Calculated properties

formula, space group, system, theory, result
Ag2GaBS4, I-4, (110) surface, DFT (r2SCAN), surface formation energy 0.7 J/m^2
Sn2P2Se6 (tin hexaselenohypodiphosphate), P2_1/c, -, r2SCAN+rVV10, lightest principal electron mass 0.26 m₀; electron effective mass in the heaviest direction 2.03 m₀; energy separation to the next conduction band at the CBM 0.77 eV; minimum CB to CB+1 separation ΔE_min around the CBM 0.43 eV; energy of the lowest opposite-spin conduction state above the conduction band minimum 0.00 eV; smallest principal effective mass of holes 0.53 m₀
TaW7, P4/mmm, -, DFT (r2SCAN), r²SCAN adsorption energy of H2O -0.88 eV; r²SCAN adsorption energy of NH3 -1.24 eV; E_ads(H2O) − E_ads(NH3) (r2SCAN) 0.358 eV
Ti2Ga2Al(100) surface, P4/m, -, r2SCAN+rVV10, surface formation energy 2.0 J/m^2